Calculated properties

Ge1 Th2 [I4/mcm] by DFT (r2SCAN) -> elongation of the equilibrium crystal shape 1, equilibrium morphology flatness 1.07, fraction of the Wulff shape covered by the predominant {hkl} family 42 %, surface energy weighted by Wulff facet area fractions 1.35 J m⁻², formation energy at a particle size of 5 nm -0.345 eV per atom, Wadell sphericity of the Wulff polyhedron 0.97
Ta4N5 [I4/m] by DFT-PBEsol -> volume per atom 11.0 A^3/atom
Li2PtIn [F-43m], interstitial H by DFT (r2SCAN) -> single-atom hydrogen binding energy in the host -0.25 eV, effective volume of one added hydrogen atom 2.9 Å³, change in the cell's net magnetic moment due to a single hydrogen interstitial 0.00 Bohr magnetons
ordered Mg0.2Zn0.8Te [P3m1] by r2SCAN+rVV10 -> volume per atom 29.2 A^3/atom
ordered Mg0.75Cd0.25Se [P-43m] by G0W0 with spin-orbit coupling -> calculated band gap Eg 3.67 eV
BiInO3 [Pna21], (310) surface by r2SCAN+rVV10 -> ionisation energy 5.32 eV
B4 Ta3(1 0 1) surface [Immm] by DFT (r2SCAN) -> E_surf 2.89 J m⁻²
Mn6Rh5Al [Cmmm] by DFT (r2SCAN) -> calculated band gap Eg 0.00 eV
O4 Sn1 Zr1(1 0 0) surface [Cmmm] by band alignment in G0W0 (on r2SCAN's bands) -> quasiparticle ionisation energy (IE) from G_0W_0 8.92 eV, electron affinity from one-shot GW 4.51 eV
Ag1 Hf2 Re1 [Fm-3m] by DFT (r2SCAN) -> heat of formation -0.19 eV per atom
BaMg5Sb4 [P-3m1] by r2SCAN+rVV10 -> D_calc 4.27 g/cm³, energy relative to competing phases 12 meV per atom, cohesive energy 2.96 eV per atom
Cu1 Pt2 [P-3m1] by DFT (r2SCAN) -> volume per atom 14.2 A^3/atom
Mg4Sb2Te [I-42d] by r2SCAN+rVV10 -> volume per atom 23.9 A^3/atom
Al4 Fe3 Tc2(10-12) surface [P-3m1] by DFT (r2SCAN) -> vacuum work function 4.38 eV
La2 O5 Sn1 [Pnma] by hybrid DFT (HSE06) -> calculated band gap Eg 4.56 eV
Nb2 O7 Sr3 [I4/mmm] by hybrid DFT (HSE06) -> D_calc 5.60 g/cm³, energy relative to competing phases 60 meV per atom
K2 Se2 Te1 [Cmc21], neutral vacancy on the Te sublattice by r2SCAN+rVV10 -> total magnetic moment difference (cell with one vacancy minus perfect cell) 0.00 Bohr magnetons
Au4 Ca1 Zn2 [I4/mmm] by DFT (r2SCAN) -> volume per atom 18.2 A^3/atom
Na2GeOS2 [Cmc21] by DFT (r2SCAN) -> equilibrium morphology flatness 1.758, fraction of the Wulff shape covered by the predominant {hkl} family 42 %, surface energy weighted by Wulff facet area fractions 0.28 J m⁻², formation energy at a particle size of 5 nm -1.280 eV per atom
Ga1 La1 Te2 [P21/m] by r2SCANh -> calculated minimum direct energy gap 1.70 eV, D_calc 6.45 g/cm³, energy relative to competing phases 43 meV per atom
Ag2 Be1 Ge1 Se4 [I-4] by hybrid DFT (HSE06) -> heat of formation -0.45 eV per atom
Cu2 Y2 Zn1 [Immm] by DFT (r2SCAN) -> heat of formation -0.28 eV per atom
LuNi5 [P6/mmm] by DFT (r2SCAN) -> heat of formation -0.30 eV per atom
cubic gallium monoarsenide, Co dopant on a Ga site by the study of a defect (r2SCAN, against HSE06's band edges) -> energy of formation of the defect with the Fermi energy at the gap centre, in the growth limit that favours it 0.78 eV
Br1 O3 Rb1 U1 [P21/m] by DFT (r2SCAN) -> r2SCAN high-frequency relative permittivity 3.60
O2 Rb1 Sc1 [P63/mmc], neutral vacancy on the O sublattice by DFT (r2SCAN) -> total magnetic moment difference (cell with one vacancy minus perfect cell) 0.00 Bohr magnetons
ordered Na0.5Li0.5GaSi2O6(1 0 0) surface [C2] by HSE06, as a correction to r2SCAN+rVV10 (remark: a learned potential puts a cut that couldn't be used 0.23 J/m² lower) -> IP_HSE06 8.82 eV, electron affinity χ calculated with HSE06 2.28 eV
N6 Sc1 Y5 [C2/m] by QSGW with the vertex -> vertex-corrected QSGW band gap 1.58 eV, vertex-corrected QSGW direct band gap 2.08 eV
La1 Mg4 Y1(1 1 1) surface [F-43m] by the study of a molecule's splitting in DFT (r2SCAN, on a path from the gas that only a learned potential relaxed) (remark: on the La side of (111)) -> Ea(H2(g) dissociative adsorption, r2SCAN) 0 eV
Ge1 Ti3 [I-4] by a calculation of the electrons' pair interaction (RPA screening on LDA's bands, with Morel-Anderson retardation) -> Morel–Anderson pseudopotential for 25 meV phonons 0.12
Sc2NbN3 [P-3m1] by DFT (r2SCAN) -> volume per atom 11.0 A^3/atom
Ga5 O12 Sc3 [Ia-3d], interstitial Li atom by the study of a defect (r2SCAN, against HSE06's band edges, with one trapped carrier's self-interaction removed) -> energy of formation of the defect with the Fermi energy at the gap centre, in the growth limit that favours it 1.55 eV, energy to form the interstitial from its elemental reservoir at a mid-gap Fermi level -0.79 eV